Computed values

crystal  symmetry  case  functional  result
CrRuP  Pnma  5 GPa  r²SCAN  largest single-site spin moment (m_max) 3.186 μB; median optical transition energy 2.041 eV
magnesium indium telluride (MgIn2Te4)  I422  4 GPa  mTASK  calculated minimum direct energy gap 1.248 eV
calcium iridate (CaIrO3)  P6322  +0.5% equibiaxial strain in (0001)  r²SCAN  perpendicular strain ε⊥ along the (0001) normal -0.275 %
Rb2Ag2HfO4  C222  -  PBEsol  lowest zone-center optical phonon frequency (negative if imaginary) -35.20 cm^-1